Computed values

Formula; Space group; Case; Theory; Result
MgO; Fm-3m; B–vacancy defect pair (B_Mg–V_Mg); r2SCAN; "transition level ε(2+/1+) measured from the VBM -0.37 eV; transition level ε(1+/0) measured from the VBM -0.06 eV; transition level ε(0/1-) measured from the VBM 0.26 eV"
Ba3TiO5(101) slab; I4/mcm; outermost layer half a plane of O, subsurface O and Ba, from the bulk band edges; HSE06; ionization energy 4.96 eV
C4H12CaO10(001) slab; P-1; outermost layer O, subsurface H, from the bulk band edges; r2SCAN+rVV10; CBM depth below vacuum 2.17 eV
Mg5In5Ga2(001) slab; C2/m; outermost layer Mg2In, subsurface InGa2 and, on the other side, outermost layer MgIn2, subsurface Mg2In; r2SCAN; "mean specific surface energy 0.64 J m⁻²; half the trace of the mean surface stress tensor (tensile positive) 1.5 N/m"
antiperovskite Ba3SnO; Pm-3m; neutral vacancy on the Sn sublattice, Sn-rich; r2SCAN+rVV10; unrelaxed defect formation energy 3.91 eV
zinc-blende GaAs; -; diffusion of interstitial Na, 1+ charge state; r2SCAN; three-dimensional diffusion barrier 1.01 eV
MnCoGa2; P4/mmm; (001) surface, ending in Ga over Co; r2SCAN; workfunction 3.71 eV
delafossite LuAgO2; R-3m; (0001) surface, ending in half a plane of Ag over O, from the bulk band edges; r2SCAN; ionization energy 4.22 eV